Simulation summary

crystal, symmetry, case, functional, remark, density of states within about 0.4 eV of the Fermi energy [states/eV per atom]
monoclinic Ba3LaS4, "P2/c, no. 13", -, HSE, -, 0.260
B19 TiPd, -, "cobalt replacing palladium (Co(Pd)), 25% Co-doped", HSEsol, -, 0.682
FeB-type ZrGe, -, "tantalum replacing zirconium (Ta(Zr)), 1 of 16 replaced", N12, "doubtful: the average over energy may be far from the value at the Fermi level itself, and can even change the other way", 0.341
orthorhombic Ba5Ag3, "Fmmm, no. 69", "neutral helium in an interstitial position (He(i)), 32-site supercell", HSE, -, 0.779
orthorhombic NbTi3O8, "Pmm2, no. 25", "fluorine replacing oxygen (F(O)) (site 2 of 6), 1 of 16 replaced", HSE, -, 0.319
tetragonal La2Pd4AgSb3, "P-4m2, no. 115", -, HISS, -, 0.278
hexagonal Ta2W3C5, "P-6m2, no. 187", -, r2SCAN+D3(BJ)-ATM, -, 0.398
monoclinic Ba4Ag2O, "P21/m, no. 11", "neutral barium vacancy (V(Ba)) (14-fold site), 28-site supercell", HSE, -, 0.575
monoclinic Rh4Sn3As, "Pm, no. 6", -, r²SCAN, -, 0.416
Pd4CuIn3, P4/mmm, -, GGA-PBEsol, -, 0.345
Ti4SiC2Sb, P-6m2, "neutral Sb-on-Ti antisite (site 1 of 2), 32-atom cell", r²SCAN, -, 0.492
monoclinic SrCa3Pd4Cu2Ge6, "Cm, no. 8", -, vdW-DF2, -, 0.550